Crystal	Symmetry	Case	Theory	Remark	Result
β-Si3N4(0001) surface with 6.0 NH2/nm² and 6.0 NH/nm²	-	reaction N-H* + In(NMe2)3 → N-In(NMe2)2* + HNMe2 (first ligand exchange), in-plane supercell area of 1.50 nm²	transition-state theory on HSE06-D3(BJ)//r²SCAN+rVV10	r2SCAN+rVV10 missed its lab check on barriers	log10 surface reaction rate constant (s⁻¹, from the adsorbed state, 100 °C) 7.1; log10 surface reaction rate constant (s⁻¹, from the adsorbed state, 200 °C) 8.3; log10 surface reaction rate constant (s⁻¹, from the adsorbed state, 300 °C) 9.1; log10 surface reaction rate constant (s⁻¹, from the adsorbed state, 400 °C) 9.7
Zn solute at the bcc Mo Σ13 (510)[001] STGB	-	substituted for Mo, areal solute concentration 3.95 atoms/nm²	DFT (r2SCAN)	the solute changed the boundary's structure	shortest Zn-Mo contact 2.57 Å; minimum Zn-Zn internuclear distance 3.15 Å; QTAIM (Bader) atomic charge of the Zn solute -0.47 e; extra boundary-normal displacement of the grains compared with the clean boundary (positive = expansion) -0.20 Å
(2×1)-reconstructed Si(100) surface with each dimer atom capped by a single F	-	etch step (*Si)SnF3 → *SiF + SnF2(g) (SnF2 leaving; once the site has reacted with 2 F2; Sn in place of the reacting Si atom), simulation cell of 1.18 nm²	r²SCAN+rVV10	this method missed its lab check on desorption; may include the relief of strain in an etched pit	reaction energy to separated products 0.23 eV; energy required to desorb the volatile reaction product 0.99 eV
HfO2 + 12.5 at.% Sc (cation basis), orthorhombic Pbca, antipolar, with 3.12% of O sites empty to balance the dopant charge	-	film constrained in plane to the (111) net of the polar phase, biaxially strained by 0%, own lowest-energy orientation, alloy modeled by one Hf28Sc4O62 SQS	DFT (r2SCAN)	not checked against measurements	energy above the polar Pca2_1 film -8.0 meV per formula unit
hexagonal GeO2	-	hafnium at the germanium position adjacent to hafnium at the germanium position, charge +1, spin 1/2, about C1 symmetry, nucleus: Hf with 5 O at 1.92 to 2.28 Å, part of the defect, 2.13 Å from the atom with the most spin	r²SCAN on HSE06 geometries	a lower, rearranged state exists; the isotropic part lacks core polarization	isotropic component of the ¹⁷⁷Hf hyperfine tensor -31.8 MHz; ¹⁷⁷Hf dipolar HFC A_dip (A∥ = A_iso + 2A_dip) -0.46 MHz
4H-SiC	P6_3mc, #186	sulfur at the carbon position adjacent to germanium at the silicon position, on the hexagonal C and hexagonal Si sites, net moment 1 μB at charge +1 and 0 μB at charge 0	HISS	the pair isn't bound at some charges; such values missed their lab check	emission FWHM at 0 K for hole capture in charge state 0 0.53 eV
perovskite-phase SrZrO3 with 2 neodymium substituted for strontium and 1 strontium vacancy for every 8 formula units	-	most stable configuration found, stress-free, Pm symmetry, pseudocubic setting (a ≤ b ≤ c)	DFT-PBEsol	not checked against measurements	a-axis length 4.052 Å; lattice parameter b 4.072 Å; lattice constant c 4.085 Å; V per formula unit 67.40 Å3; average bond angle at the anions bridging octahedra 153.3 degrees; maximum lattice angle deviation from 90° 0.9 degrees
stibnite Sb2S3	Pnma, #62	lead at the antimony position, Wyckoff position 4c, coordinated by 6 S at an average distance of 2.84 Å	DD-RSH-CAM	-	shortest Pb–S bond length, q = +1 2.82 Å; distance of the Pb atom from the lattice site, charge +1 0.59 Å; shortest Pb–S bond length, q = -1 2.81 Å; distance of the Pb atom from the lattice site, charge -1 0.28 Å
O vacancy with added F near the amorphous ZrO2/amorphous SiO2 interface	-	1.2 angstroms inside the ZrO2 (amorphous) from interface 1	HISS	one site in one model; the defect moves or rebonds away from this site; a lower structure may be missing; includes a wider rearrangement of the stack; its depth differs with its charge; not checked against measurements	reaction energy of passivation with F2 as the atomic reservoir, EF at midgap of amorphous ZrO2 (negative if exothermic) -3.85 eV; defect passivation energy using HF precursor, 1/2 H2 released, mid-gap Fermi level of amorphous ZrO2 (negative = energy released) -0.81 eV
free-standing Hf0.5Zr0.5O2 slab (parent phase: monoclinic P21/c, orientation: (111), cation layers: 5)	-	layer-by-layer Hf/Zr alternation, 4 O per surface exchanged for F (2 F per O) in a 49 Å² cell	r²SCAN+rVV10	not checked against measurements	mean bond length of surface oxygen with 3 cation neighbours 2.06 Å; average Bader charge of 3-fold coordinated surface O -1.27 e; mean bond length of surface oxygen with 4 cation neighbours 2.22 Å; average Bader charge of 4-fold coordinated surface O -1.35 e
amorphous form of Ga2O3	-	O atom (bonded to 3 Ga; 2.67 Å from the defect) at an O vacancy holding one H (charge +1; as H on metal; the missing O was bonded to 3 Ga; nearest metals Ga at 1.9 Å, Ga at 2.1 Å, Ga at 2.1 Å, Ga at 3.0 Å and Ga at 3.2 Å)	HSE06 on r²SCAN geometries	such values missed their lab check; a learned potential made the glass	¹⁷O quadrupole coupling C_Q (eQV_zz/h) 5.49 MHz
interstitial H at the (101) twin boundary in monoclinic HfO2	-	q = -1, areal solute density of 1 per 0.82 nm²	DD-PBE0	not checked against measurements; no finite-size charge correction	interstitial segregation energy from bulk HfO2 at the lowest-energy segregation site (negative if exothermic) -0.43 eV
gas-phase ligand exchange NbH3Cp2 + Al(CH3)3 → NbH3(CH3)Cp + Al(CH3)2Cp	-	-	PBE0-D3(BJ)//ωB97X-D3(BJ)	not checked against measurements	enthalpy change of the reaction at 298 K 215.8 kJ mol⁻¹
α-cristobalite SiO2(101) with 4.9 single silanols per nm²	-	band of the Hf-O stretch of OH bonded to Hf (mixed with the motion of the slab's own bonds; the highest in wavenumber of 3 such; one mode per cell) at the reacting site before the step Hf-O-H* + SiH(NMe2)3 → Hf-O-SiH(NMe2)2* + HNMe2 (earlier: HfCl4 binds at O-H and loses Cl as HCl, then H2O replaces the grafted group's Cl with OH, releasing HCl (three times)), 1.6 nm² cell	DFT-PBEsol	not checked against measurements; less sure, as it couples to atoms that were held; rough, from few k-points	sum of the two in-plane components of the infrared intensity per cell 100 km/mol
Ti3SiC2	P6_3/mmc, #194	tantalum diffusion by exchange with a vacancy, initial configuration Ta on Si site plus V(Si), ground-state pair has Ta shifted to the Ti site	PBEsol on r²SCAN geometries	the same calculation in r2SCAN missed its lab check	activation energy of diffusion at a fixed vacancy concentration 1.03 eV
the gas-phase dissociative ionization e⁻ + SnCl4(OH2) → SnCl4⁺ + H2O + 2 e⁻	-	-	CCSD(T)//ωB97X-D3(BJ)	not checked against measurements	thermochemical onset at 0 K 11.60 eV
Si dangling bond with back-bonds to two Si and one O near the interface between SiO2 and Si0.75Ge0.25(001) pseudomorphic to Si	-	0.7 Å into the Si0.75Ge0.25 from interface 2, total charge 0, reaction: Si• + H2O → Si-OH + H	RPBE	one path at one site in one model; the bonds that change differ from those named; the released atom ends up bonded, not free; only one step of a longer route, starting from an intermediate; not checked against measurements	ETS relative to neutral DB + H2O(g) 1.45 eV
cubic Sc2O3	-	interstitial hydrogen, charge -1, C3 symmetry, local vibrational mode: the 2nd highest of 2	DFT (r2SCAN)	-	fractional contribution of the defect's hydrogen atom to the kinetic energy of the mode 0.88; angle between ⟨111⟩ and the displacement of the defect H atom 0 degrees
bare amorphous InGaZnO4	-	N atom (in C2H6N; bonded to 2 C, and to Ga of the surface) of the adsorbed product of the step Hf(NMe2)3* → Hf(NMe2)2* + NMe2* (earlier: Hf(NMe2)4 dissociates at its bond to NMe2), coverage 0.86 per nm²	r²SCAN ΔSCF on r²SCAN+rVV10 geometries	not checked against measurements; one small patch, and a learned potential made the glass; the product may have lower forms	N 1s BE shift from N attached to 2 C and one Hf in TDMAHf vapor 0.54 eV; initial-state N 1s binding energy shift (vs. N bound to 2 C and Hf in gaseous TDMAH) 1.37 eV; final-state relaxation part of the N 1s chemical shift relative to N bonded to 2 C and one Hf in an isolated Hf(NMe2)4 molecule -0.83 eV
B-Ta2O5	C2/c, #15	platinum at the tantalum position	DD-RSH-CAM	a further charge may be stable	lowest charge state that is stable -5 e
adsorbed Ti atom on free-standing monolayer 2H-WSe2 under 2% biaxial compressive strain	-	-	hybrid DFT (HSE06)	-	favored charge state with the Fermi energy at the gap centre 1 e; most positive stable charge state 1 e; stable charge state, min. 0.00 e
Si-Si + 2H complex at a regular bond near the Si4O5N2/Si(001) interface	-	0.1 angstroms inside the Si4O5N2 (amorphous) from interface 2	hybrid DFT (HSE06)	one site in one model; the passivant doesn't stay bonded at the defect; the defect moves or rebonds away from this site	net spin magnetic moment in charge state +1 1 Bohr magnetons; largest atomic Hirshfeld spin population, on Si, charge state +1 0.38 Bohr magnetons
molybdenite (MoS2)	P6_3/mmc, #194	tungsten at the molybdenum position adjacent to carbon at the sulfur position, 2H polytype, at the measured lattice, charge 0, atom: W with 1 C at 2.02 Å and 5 S at 2.40 to 2.44 Å, part of the defect	HSE06 ΔSCF on r²SCAN geometries	such values missed their lab check, which had only other elements	W 4f XPS chemical shift vs. W on the Mo site (q = 0) -0.17 eV
amorphous InGaZnO_x (In/Ga/Zn molar ratio 2/3/1)	-	O atom (bonded to 2 In, 1 Ga and 1 Zn; 2.83 Å from the defect) at interstitial H (charge -1; as H on metal; nearest metals Zn at 1.6 Å, Zn at 1.8 Å, In at 2.6 Å, Ga at 3.1 Å and Ga at 3.4 Å)	HSE06 on r²SCAN geometries	such values missed their lab check; a learned potential made the glass; usually not the lowest form at this charge; includes a lasting rearrangement of the glass	¹⁷O quadrupole coupling C_Q (eQV_zz/h) -1.95 MHz
sapphire (Al2O3)	-	carbon at the aluminum position, q = -1, n_def = 1 × 10²⁰ cm⁻³, no scattering by free carriers	PBEsol (partly with r²SCAN force constants) + T-matrix and Boltzmann transport	the same calculation in r2SCAN missed its lab check on dopants that give free carriers	average phonon-defect scattering rate at 2 THz due to the mass difference only 0.024 ns⁻¹; average phonon-defect scattering rate at 3 THz due to the mass difference only 0.12 ns⁻¹; average phonon-defect scattering rate at 4 THz due to the mass difference only 0.40 ns⁻¹; average phonon-defect scattering rate at 6 THz due to the mass difference only 2.5 ns⁻¹; average phonon-defect scattering rate at 8 THz due to the mass difference only 12 ns⁻¹; average phonon-defect scattering rate at 12 THz due to the mass difference only 20 ns⁻¹
Cu2O	Pn-3m, #224	chlorine at the oxygen position, total magnetic moment 1 μB for q = 0 and 0 μB for q = -1, metastable configuration at q = 0	DFT (r2SCAN)	it has rearranged away from the named sites; one charge is never the lowest (negative U); such values missed their lab check	emission bandwidth at 0 K for electron capture by a center of charge 0 0.12 eV; emission FWHM at 0 K for hole capture in charge state -1 0.12 eV
amorphous In-Ga oxide (In:Ga = 1:2)	-	O atom (bonded to 3 Ga at 1.82 to 2.06 Å), defect-free, quenched sample 6	LAK on r²SCAN geometries	such values missed their lab check; a learned potential made the glass; the sign means little, as η is near 1	¹⁷O quadrupole coupling C_Q (eQV_zz/h) -4.61 MHz
gas-phase protolysis MoHCp2I + HI → MoCp2I2 + H2	-	-	r²SCAN-D4//ωB97X-D3(BJ)	the same calculation in ωB97M-V missed its lab check on activation energies	activation enthalpy ΔH‡ at 298 K for the singlet pathway from isolated reactants 92.3 kJ mol⁻¹
interstitial H near the interface of SiO2 on relaxed Si0.25Ge0.75(001)	-	0.4 Å into the Si0.25Ge0.75 from interface 1, bonded to 2 Si at charge +1, bonded to 1 Si at charge -1, Fermi level at the VBM of Si0.25Ge0.75, against H2 molecules	DFT (r2SCAN)	one site in one model; its rebonding leaves an atom further out short of a bond; not checked against measurements	formation energy, charge state -1 1.39 eV
InAs (F-43m) with Hf on 3.12% of the In sites (5.6×10²⁰ cm⁻³)	-	periodic array of neutral dopants, at the undoped r2SCAN+rVV10 lattice	DFT (r2SCAN)	not checked against measurements; rough, as the carriers share unlike valleys	average linear lattice expansion if the cell were free to relax 0.118 %; doping-induced linear strain coefficient β (ε = βN) 2.13 Å3; computed change in Eg due only to the lattice strain from the dopants -0.019 eV
amorphous In2O3	-	O atom (bonded to 3 In; 3.32 Å from the defect) at an O vacancy (charge +2; the missing O was bonded to 3 In; nearest metals In at 2.3 Å, In at 2.4 Å, In at 3.3 Å, In at 3.4 Å and In at 4.0 Å)	DFT (r2SCAN)	not checked against measurements; a learned potential made the glass; includes a lasting rearrangement of the glass; without the cell's charged background, about 0.2 eV higher per unit of positive charge; with the core hole its sign may differ	O 1s binding energy shift in the initial-state approximation, relative to the O mean in the pristine film -0.65 eV; initial-state O 1s core-level binding energy shift relative to the same atom in the defect-free structure -0.19 eV
AlF at Al-terminated ZrAl3(110) (D0₂₃ phase)	-	-	rev-vdW-DF2	-	vibrational zero-point energy change accompanying adsorption 0.04 eV; q_Bader(ads) -0.11 e; adsorbate-induced work function change, one adsorbate per 1.47 nm² 0.37 eV; harmonic ν_max of the adsorbate 770 1/cm